DFT results

Task: estimate the r²SCAN+rVV10 result for AcUS4 (actinium uranium sulfide) (C2/c).
Answer: electron effective mass me* along the b direction 2.1 m0 and electron mass parallel to the c-axis 3.2 m0

Q: What does r²SCAN give for BaLa3Ru (C2/m)?
A: The cell volume per atom is 39.3 Å3/atom.